Computed values

With r²SCAN, we obtain for trigonal CdGa2HfO6 (#164) a calculated band-gap energy of 1.7 eV.
Calculations on Be3CdZn2Te6 (P3m1) with HSE06 yield a calculated largest gap near E_F of 2.104 eV and a calculated energy gap between occupied and unoccupied states of 2.104 eV.
With HSE06, we obtain for a sheet of CrCl3 an IP of 8.5 eV.
With mBEEF, we obtain for a neutral interstitial O atom (O_{i}) in trigonal In2AlAs3 (#164) (24-atom supercell) a density of states within about 0.4 eV of the Fermi energy of 0.348 states/eV per atom.
Calculations on the (110) surface plane of tetragonal Hf4MoPd3 (#123) (slab thickness = 9.2 Å) with PBEsol yield a density of states within about 0.2 eV of the Fermi energy of 1.057 states/eV per atom.
Calculations on the (010) surface plane of monoclinic Ru3Pt2Ni (#8) (slab thickness = 4.1 Å) with r²SCAN yield a magnetization M of 0.7 μB/atom.
With rVV10, we obtain for the (11-20) surface plane of trigonal UCu2As2 (#164) (slab thickness = 4.0 Å) (remark: doubtful: it includes the strain energy of another functional's geometry) a surface energy γ of 1.0 J m-2.
With PET-MAD-S 1.6 (machine-learned potential), we obtain for a Hf-for-Ag substitution (Hf_{Ag}) in orthorhombic Ag2O3 (#43) (1 of 12 replaced) a substitution energy of -10.6 eV.